NbN (space group P-6m2), Ti migration by the interstitial mechanism / DFT (r2SCAN) / Bader charge of Ti (in the lowest state) 1.22 e / magnetic moment of Ti (in the lowest state) 0 μB / relaxation volume (in the lowest state) 26.0 Å³ / shortest Ti-N distance (in the lowest state) 1.91 Å / shortest Ti-Nb distance (in the lowest state) 2.24 Å
clean C54-TiSi$_{2}$(001) slab, surface Ti atom (bonded to H and 8 Si, and to Si of the adsorbate; level with the adsorbate-free surface's top heavy atom) beside intact adsorbed SiH2, adsorbed at an areal density of 0.64/nm² / r²SCAN on r²SCAN+rVV10 geometries (remark: the thin slab distorts; the surface is metastable, as it has a lower form) / Bader charge of Ti (ground state) 1.26 e / Bader charge of Ti (with the core hole, counting its charge) 0.86 e
single Ti atom inserted into an amorphous SiCN:H network with 21 at.% H, charge 0 e, most stable site in each amorphous cell, cell-averaged / DFT (r2SCAN) (remark: the glass is a bond-switching model; the guest binds to a flaw of the glass in some cells) / Bader charge of Ti 1.88 e / net spin moment 0.0 μB
hydroxylated anatase TiO$_{2}$ (001) facet with 4.7 singly coordinated OH groups per nm², Ti atom (in C6H15O3Ti; bonded to 3 O, and to 2 O of the surface) of the adsorbed product of the step O-H* + Ti(OEt)4 → O-Ti(OEt)3* + EtOH, adsorbed at an areal density of 0.78/nm² / r²SCAN on r²SCAN+rVV10 geometries (remark: the real surface's full reconstruction is left out; the product may have lower forms) / Bader charge of Ti (ground state) 2.26 e / Bader charge of Ti (with the core hole, counting its charge) 2.05 e / adsorbate's gain of Bader electrons with the core hole (which overstates the charge transfer) 0.48